We ran SCAN on Si2N2O (Cmc21) and found that its computed E_g^dir is 5.327 eV.